With HSE06 ΔSCF on r2SCAN geometries, we obtain for the complex formed by a S dopant on an O site and a Ta dopant on a Hf site (SO–TaHf) in monoclinic hafnium oxide (space group P21/c, no. 14) (charge +1, on the O site with 3 Hf at 2.04 to 2.14 Å, atom: Ta with 6 O at 1.95 to 2.25 Å and 1 S at 2.32 Å, part of the defect) (remark: such values missed their lab check, which had only other elements; the frozen core may make Ta's shifts 10 to 20% too large) a core-level Ta 4f binding-energy shift (relative to Ta on Hf's site at charge +1) of -0.45 eV.
With HSE06 ΔSCF on r2SCAN geometries, we obtain for the complex formed by an Al dopant on a Zr site and a Ta dopant on a Zr site (AlZr–TaZr) in m-zirconia (charge 0, atom: Ta with 7 O at 1.94 to 2.29 Å, part of the defect) (remark: such values missed their lab check, which had only other elements; the frozen core may make Ta's shifts 10 to 20% too large) a core-level Ta 4f binding-energy shift (relative to Ta on Zr's site at charge +1) of -0.42 eV.
Calculations on the complex formed by a Ta dopant on a Mo site and a S vacancy (TaMo–VS) in molybdenite (molybdenum disulfide) (space group P63/mmc, no. 194) (2H polytype, at the measured lattice, charge -1, atom: Ta with 5 S at 2.41 to 2.43 Å and 2 Mo at 3.08 Å, part of the defect) with HSE06 ΔSCF on r2SCAN geometries (remark: such values missed their lab check, which had only other elements; the frozen core may make Ta's shifts 10 to 20% too large) yield a core-level Ta 4f binding-energy shift (relative to Ta on Mo's site at charge -1) of 0.08 eV.
With r2SCAN ΔSCF, we obtain for Ta on Si's site in beta-Si3N4 (space group P63/m) (charge -1, atom: Ta with 5 N at 1.95 to 2.67 Å, part of the defect) (remark: such values missed their lab check, which had only other elements; the ground state's spin is unsure; the frozen core may make Ta's shifts 10 to 20% too large) a core-level Ta 4f binding-energy shift (relative to Ta on Si's site at charge +1) of -3.07 eV, an initial-state part of the Ta 4f shift (relative to Ta on Si's site at charge +1) of -2.85 eV and a final-state (screening) part of the Ta 4f shift (relative to Ta on Si's site at charge +1) of -0.22 eV.
Calculations on Ta on W's site next to interstitial H in 2H-WS2 (space group P63/mmc) (2H polytype, at the measured lattice, charge 0, atom: Ta with 1 H at 1.91 Å and 6 S at 2.42 to 2.47 Å, part of the defect) with r2SCAN ΔSCF (remark: such values missed their lab check, which had only other elements; the frozen core may make Ta's shifts 10 to 20% too large) yield a core-level Ta 4f binding-energy shift (relative to Ta on W's site at charge -1) of 0.80 eV, an initial-state part of the Ta 4f shift (relative to Ta on W's site at charge -1) of 0.76 eV and a final-state (screening) part of the Ta 4f shift (relative to Ta on W's site at charge -1) of 0.04 eV.
Calculations on a Ta atom (bonded to 1 O at 2.08 Å, 5 N at 2.23 to 2.39 Å and 1 Ta at 2.75 Å; 2.9 Å from the defect's centre; in the electrode's outer plane) at H on O's site (1.9 Å into the amorphous HfO2 from the electrode's outer plane) in a stack of amorphous HfO2 between TaN(001) electrodes with 4.8 more O per nm² with PBEsol ΔSCF on r2SCAN geometries (remark: atoms' shifts narrowly missed their lab check; one small model of the interface; the stack has a lower, rebuilt form; includes a wider rearrangement of the stack; atoms move off their sites) yield a core-level Ta 4f binding-energy shift (relative to the same atom without the defect) of -0.21 eV, an initial-state part of the Ta 4f shift (relative to the same atom without the defect) of -0.27 eV and a final-state (screening) part of the Ta 4f shift (relative to the same atom without the defect) of 0.06 eV.